{"formula": "Si(100)-(2×1), with one OH and one H on each dimer, and every OH on the same side of the row", "case": "surface Si atom (bonded to H and 2 Si, and to Cl of the adsorbate; 1.5 Å below the adsorbate-free surface's top heavy atom) beside reacted Cl2 (split into 2 × Cl (on Si)), coverage 0.85 per nm²", "xc": "r2SCAN ΔSCF on r2SCAN+rVV10 geometries", "remark": "other products may be lower", "core-level Si 2p3/2 binding energy (from the vacuum level of the adsorbate-free surface, calibrated to one measured line) [eV]": 104.73, "core-level Si 2p3/2 binding-energy shift (relative to the substrate's own line) [eV]": 1.16, "initial-state part of the Si 2p3/2 shift (relative to the substrate's own line) [eV]": 0.75, "final-state (screening) part of the Si 2p3/2 shift (relative to the substrate's own line) [eV]": 0.41}
{"formula": "OH-terminated α-cristobalite SiO2(101) bearing 4.9 single Si–OH groups per square nanometer", "case": "surface Si atom (bonded to 3 O, and to O of the adsorbate; 1.4 Å below the adsorbate-free surface's top heavy atom) beside adsorbed atomic O, coverage 0.61 per nm²", "xc": "PBEsol ΔSCF on r2SCAN+rVV10 geometries", "remark": "its lab check passed, but had no case like this; at best metastable, as a reacted form is lower; a bond of the surface opens", "core-level Si 2p3/2 binding energy (from the vacuum level of the adsorbate-free surface, calibrated to one measured line) [eV]": 108.14, "core-level Si 2p3/2 binding-energy shift (relative to the substrate's own line) [eV]": -0.26}